With HSE06, we obtain for a-La0.56Si0.44O1.11N0.41 (remark: a learned potential made the glass) a computed gap with tail states of 3.950 eV. With HSE06, we obtain for amorphous Si70Ta24Sc6 oxide (remark: a learned potential made the glass) a computed gap with tail states of 5.120 eV. Calculations on a-La2O3-SiO2-TiO2 (molar ratio 37.9:49.7:12.4) with HSE06 (remark: a learned potential made the glass) yield a computed gap with tail states of 5.119 eV. With HSE06, we obtain for a-Al2O3-Ta2O5-SiO2 (molar ratio 54.5:27.3:18.2) (remark: a learned potential made the glass) a computed gap with tail states of 5.070 eV. Calculations on amorphous Sr48Si35Mg17 oxide with r2SCAN (remark: a learned potential made the glass) yield a computed gap with tail states of 3.950 eV. Calculations on a-SiO2-Y2O3-Al2O3 (molar ratio 73.4:19.6:7) with HSE06 (remark: a learned potential made the glass) yield a computed gap with tail states of 5.688 eV. Calculations on a-SiO2-La2O3-Al2O3-TiO2 (molar ratio 64.5:24.5:4.5:6.5) with r2SCAN (remark: a learned potential made the glass) yield a computed gap with tail states of 3.812 eV. With HSE06, we obtain for amorphous Si62Al38 oxynitride with 18% N (remark: a learned potential made the glass) a computed gap with tail states of 4.794 eV. With HSE06, we obtain for a-Al2O3-SiO2-SrO (molar ratio 37:31.5:31.5) (remark: a learned potential made the glass) a computed gap with tail states of 5.296 eV. With HSE06, we obtain for a-Ta2O5-SiO2-Sc2O3 (molar ratio 29.4:52.9:17.6) (remark: a learned potential made the glass) a computed gap with tail states of 5.030 eV. With HSE06, we obtain for a-Al0.53Si0.47O1.2N0.36 (remark: a learned potential made the glass) a computed gap with tail states of 4.481 eV. Calculations on amorphous Al69Sr25Si6 oxide with HSE06 (remark: a learned potential made the glass) yield a computed gap with tail states of 5.047 eV. With HSE06, we obtain for amorphous Ta2O5-doped SiO2 (7.5 mol% Ta2O5) (remark: a learned potential made the glass) a computed gap with tail states of 5.754 eV. Calculations on a-SiO2-Y2O3-Al2O3 (molar ratio 67.5:23.2:9.3) with HSE06 (remark: a learned potential made the glass) yield a computed gap with tail states of 5.690 eV. With HSE06, we obtain for a-Si0.68Al0.32O1.08N0.51 (remark: a learned potential made the glass) a computed gap with tail states of 4.843 eV. Calculations on a-Al2O3-SiO2-Ta2O5 (molar ratio 53.2:38.7:8.1) with r2SCAN (remark: a learned potential made the glass) yield a computed gap with tail states of 4.146 eV.